{"compound": "amorphous SiO2 bearing 4.1 OH groups per square nanometer", "system": "C atom (in C4H11OSi; bonded to 3 H and C) of the adsorbed product of the step O-H* + SiMe3(OEt) → O-SiMe2(OEt)* + CH4, surface coverage 0.69 nm⁻²", "method": "PBEsol ΔSCF on r2SCAN+rVV10 geometries", "remark": "its lab check passed, but had no case like this; one small patch, and a learned potential made the glass; the surface is metastable, as it has a lower form; the product may have lower forms", "C 1s binding energy (referenced to the vacuum level of the adsorbate-free surface, calibrated to one measured line) [eV]": 290.39}